Computed values

When the gas-phase dissociative ionization e⁻ + SiH2(nBu) → SiH(nBu)⁺ + H + 2 e⁻ is calculated with PBE0-D3(BJ)//ωB97X-D3(BJ) (remark: not checked against measurements), the 0 K thermochemical limit for the reaction is 10.20 eV.